DFT results

DFT-PBEsol gives SnHgPb2TeSe3 (space group Pm) an average volume per atom of 27.8 A^3/atom.

DFT (r2SCAN) predicts that ordered In0.5Al0.5Ag3 (space group P4/mmm) has a N(E) within ~0.2 eV of E_F of 0.241 states/eV per atom.

DSH predicts that H2CdF4 (space group C2/m) (under 2.5 GPa pressure) has a theoretical smallest valence-to-conduction band gap at the same k-point of 10.53 eV.

DFT (LDA) gives Ru3Hf5 (space group P4/mmm) (remark: doubtful: it includes the strain energy of another functional's geometry) a formation energy from the elements of -0.53 eV/atom.

hybrid DFT (HSE06) predicts that TaYN2O (space group P4mm) (under 10 GPa pressure) has a conduction-band effective mass of 0.23 m_0.

hybrid DFT (HSE06) predicts that LiFeHfSnO6 (space group R3) (on the lattice of LiFeHfTiO6) has a theoretical E_gap of 3.64 eV.

hybrid DFT (HSE06) gives Zn2HgCdS4 (space group Ama2) an average volume per atom of 22.7 A^3/atom.

PET-OMat-S (machine-learned potential) gives ordered Sr0.25Ca0.75Au (space group P3m1) a frequency of the lowest Γ-point optical mode (negative values denote imaginary frequencies) of 29.96 cm⁻¹.

GW (G0W0@r²SCAN) predicts that Al2GaIn2P5 (space group I-4m2) has a theoretical smallest valence-to-conduction band gap at the same k-point of 2.331 eV.

sX-LDA gives HNiOF (space group R3m) (ferromagnetic alignment) a largest single-site spin moment (m_max) of 1.808 μ_B.

r²SCAN+rVV10 gives Ru4CrV5 (space group P4/mmm) a N(E) within ~0.2 eV of E_F of 1.096 states/eV per atom.

hybrid DFT (HSE06) predicts that WMoZr2Pt2S12 (space group C2) has a net magnetization of 0.11 Bohr magnetons per atom.

BEEF-vdW gives ZnSnPb5Se7 (space group R3m) an average volume per atom of 29.6 A^3/atom.

DFT-PBEsol gives In5PdY3 (space group P-62m) an average volume per atom of 23.3 A^3/atom.

SCAN predicts that YBa4SbO8 (space group Cmmm) (remark: doubtful: it includes the strain energy of another functional's geometry) has a formation energy from the elements of -2.99 eV/atom.

DFT (r2SCAN) predicts that Pt2W2S6TeSe (space group Cm) has a N(E) within ~0.4 eV of E_F of 0.315 states/eV per atom.